{"formula": "Lu₃AlO₆", "sg": "R-3, no. 148", "xc": "G0W0 from r²SCAN (with r²SCAN's spin-orbit coupling added)", "calculated minimum direct band gap (G0W0+SOC) [eV]": 6.76, "calculated G0W0+SOC direct–fundamental gap difference [eV]": 0.11}
{"formula": "CdAs₂O₆", "sg": "P-31m, no. 162", "xc": "r²SCAN", "modulus of elasticity in shear [GPa]": 70, "E-modulus [GPa]": 181}
{"formula": "CuCo₂SiO₅", "sg": "C2/m, no. 12", "xc": "r²SCAN+U", "formation enthalpy [eV atom⁻¹]": -1.8}
{"formula": "olivine-type LiScGeO₄", "xc": "r²SCAN+U", "modulus of elasticity in shear [GPa]": 63, "E-modulus [GPa]": 157}
{"formula": "Pa₃B₂C₄", "sg": "Immm, no. 71", "xc": "r²SCAN, intrinsic part, bands filled at 300 K", "r2SCAN spin Hall conductivity with spin polarization parallel to the spin current [ħ/e S/cm]": 35, "σSH (r2SCAN) [ħ/e S/cm]": -10}
{"formula": "BaCdF₄", "sg": "Cmc2₁, no. 36", "xc": "r²SCAN+rVV10, averaged at 300 K", "direction-averaged hole mass [m_e]": 2.12}
{"formula": "CdInSbTe", "sg": "R3m, no. 160", "xc": "HSE", "maximum directional lattice thermal conductivity κ_lat at T = 300 K (BTE with HSE06 force constants) [W m-1 K-1]": 6.72}
{"formula": "SiSe", "sg": "Cmc2₁, no. 36", "xc": "rev-vdW-DF2", "density [g/cm^3]": 3.66, "energy above the convex hull of competing phases [meV atom⁻¹]": 37}
{"formula": "K₃Tb(PO₄)₂", "sg": "P2₁/m, no. 11", "xc": "HSE", "maximum directional lattice thermal conductivity κ_lat at T = 300 K (BTE with HSE06 force constants) [W m-1 K-1]": 1.31}
{"formula": "Hg₂BeTe₃", "sg": "Cmc2₁, no. 36", "case": "(100) face", "xc": "r²SCAN", "surface energy σ [J m⁻²]": 0.1}
{"formula": "Ag₂CdGeS₄", "sg": "Pna2₁, no. 33", "xc": "r²SCAN", "phonon thermal conductivity κph in the direction where it is highest, from the Boltzmann equation with r2SCAN at 300 K [W m-1 K-1]": 0.53, "average lattice thermal conductivity κL at 300 K without isotope scattering (Boltzmann transport equation, r2SCAN) [W m-1 K-1]": 0.49, "four-phonon (4ph) share of scattering among the phonons responsible for heat transport at 300 K from the Peierls–Boltzmann equation in r2SCAN [%]": 26.2, "phonon mean free path at which the normalized cumulative κL reaches 0.5 (BTE with r2SCAN, T = 300 K) [nm]": 26.9, "lattice thermal conductivity κa at 300 K from r2SCAN BTE calculations [W m-1 K-1]": 0.45, "lattice thermal conductivity along the b axis at 300 K (BTE, r2SCAN) [W m-1 K-1]": 0.49}
{"formula": "Li2Si2O5", "sg": "Ccc2", "xc": "HSE06, of the electrons alone, at long wavelengths", "optical anisotropy Δn": 0.012, "index of refraction (n)": 1.536, "experimental value": "refractive index = 1.558 (low-temperature form, at 589 nm, greatest principal value)"}
{"formula": "InSiO₃", "sg": "P-31m, no. 162", "xc": "Boltzmann equation in the hybrid HSE06", "κL,max/κL,min at 300 K (HSE06, BTE)": 1.56, "smallest eigenvalue of κ_lat (HSE06, phonon BTE, T = 300 K) [W m-1 K-1]": 19.27, "mean relative phonon linewidth at 300 K (HSE06) [%]": 0.9, "direction-averaged lattice thermal conductivity κ_lat at 300 K from the HSE06 phonon BTE [W m-1 K-1]": 26.48}
{"formula": "Hf3GeC", "sg": "Cmcm", "case": "(011) surface", "xc": "r²SCAN", "surface energy σ [J m⁻²]": 2.1}
{"formula": "CaTa₄O₁₀", "sg": "P1, no. 1", "xc": "r²SCAN", "average volume per atom [Å³ per atom]": 12}
{"formula": "MgHf₃N₄", "sg": "Pm-3m, no. 221", "case": "wavelength: 633, thickness: 10", "xc": "GGA-PBEsol", "reflectivity difference ΔR between polarisations at λ = 633 nm [points]": 0, "mean absorption cross section per unit volume of a small sphere in water at wavelengths from 400 to 700 nm [μm² per μm³]": 34.9, "mean absorption cross section per unit volume of a small sphere in water at wavelengths from 700 to 1350 nm [μm² per μm³]": 10.6, "mean interband contribution to Im ε between 800 and 2500 nm": 0.5}